Formula	Symmetry	Method	Result
triclinic C₁₄H₁₁N₂NdO₁₁	P-1	r²SCAN+rVV10	Bader volume averaged over N sites 12.8 Å^3; Bader volume averaged over H sites 3.2 Å^3; Bader volume averaged over Nd sites 15.8 Å^3; Bader volume averaged over C sites 8.4 Å^3; Bader volume averaged over O sites 16.1 Å^3
orthorhombic RbCuS	Pnma	r²SCAN+rVV10	b-axis hole mass mh,b 0.35 m_0
Tl3Pu2O7	Cmmm	r²SCAN+rVV10	Bader volume averaged over Tl sites 25.7 Å^3; Bader volume averaged over Pu sites 14.0 Å^3; Bader volume averaged over O sites 13.7 Å^3
trigonal K₃IBr₂	P-3m1	r²SCAN+rVV10	Bader volume averaged over K sites 22.3 Å^3; Bader volume averaged over I sites 59.8 Å^3; Bader volume averaged over Br sites 49.0 Å^3
monoclinic GdAgP₄O₁₂	P2₁/c	r²SCAN	opposite-spin valence band edge below the VBM 0.00 eV; opposite-spin CBM relative to the overall CBM 0.35 eV
tetragonal Ta₄SiP	P4/mcc	r²SCAN	calculated VBM–CBM gap 0.00 eV
orthorhombic CdBeTe₂	Pmn2₁	r²SCAN+rVV10 shifted to the HSE06 gap	refractive index along the a axis at 589 nm 2.84; refractive index n along [010] at λ = 589 nm 2.99; index of refraction for c-polarized light (589 nm) 2.88
CsCl-type PrCd	-	r²SCAN	unscreened Drude plasma energy 4.04 eV; lowest-energy plasmon 8.66 eV; localized surface plasmon resonance quality factor −ε1/ε2 at 633 nm 0.15; αs (opaque sample) 44 %; luminous transmittance T_lum for a 10 nm thin film 28 %; average interband dielectric loss factor ε″ over the 800–2500 nm band 27
rhombohedral TlBe₂MoF₈	R-3	r²SCAN+U	Mo local moment 1.78 μ_B
cubic NaCeIrH₆	F-43m	r²SCAN	number of 1s electrons per hydrogen atom in filled states 1.2; normalized first moment of the occupied H 1s projected density of states about EF -6.30 eV
monoclinic Ca₄GaNbO₈	P2₁/c	r²SCAN	DOS effective mass md* of the conduction band 3.9 m_0; NC (300 K) 1.9e+20 cm^-3; energy separation to the next conduction band 0.00 eV; effective hole mass 8.0 m_0; density of states effective mass of holes 8.0 m_0; hole effective density of states (Nv) at 300 K 5.7e+20 cm^-3
monoclinic Lu₃BiO₃	C2/m	r²SCAN	C46 0.8 GPa